We ran GGA-PBEsol on the (100) Ti5In2Bi surface in I4/mmm, no. 139 (slab thickness = 4.2 Å) and found that its density of states within about 0.2 eV of the Fermi level is 1.218 states/eV per atom. When the (100) Zr3As2 surface in Pnma, no. 62 (slab thickness = 10.5 Å) is calculated with TASK, the density of states within about 0.2 eV of the Fermi level is 0.672 states/eV per atom.